Calculated properties

Formula, Space group, System, Functional, Remark, a_iso(⁷³Ge) [MHz], Uniaxial part (A∥ − A_iso)/2 of the Ge-73 hyperfine tensor [MHz]
diamond-cubic Ge, Fd-3m, "vanadium in an interstitial position, at the measured lattice, charge +1, spin 2, about Td symmetry, nucleus: Ge with 4 Ge at 2.45 Å, 6.33 Å from the atom with the most spin, mean of 24 alike", r2SCAN on HSE06 geometries, a mean over unlike nuclei or directions; the isotropic part lacks core polarization, -0.62, -0.04